DFT results

| crystal | case | functional | remark | result |
|---|---|---|---|---|
| amorphous InGaZnO4 | - | r2SCAN | a learned potential made the glass | mean indium–oxygen bond length 2.178 angstrom; mean gallium–oxygen bond length 1.890 angstrom; mean zinc–oxygen bond length 2.019 angstrom; average coordination number of In 5.47; average coordination number of Ga 4.34; average coordination number of Zn 4.27 |
| solid In(C5H6ClO2)3 (C5H6ClO2 has SMILES CC(=O)C(Cl)=C(C)[O-]) | molecular crystal, space group C2/c, 2 formula units per primitive cell, hypothetical packing copied from the Fe analogue | rev-vdW-DF2 | - | mean distance between bonded indium and oxygen atoms 2.157 angstrom; closest intermolecular Cl···H contact 2.72 angstrom; closest intermolecular O···H contact 2.53 angstrom; closest intermolecular H···H contact 2.24 angstrom; closest intermolecular In···C contact 4.10 angstrom |